Calculated properties

We ran r2SCAN+rVV10 on the (102) surface of AgCuAl2S4 (I-42m) and found that its surface energy σ is 0.68 J/m².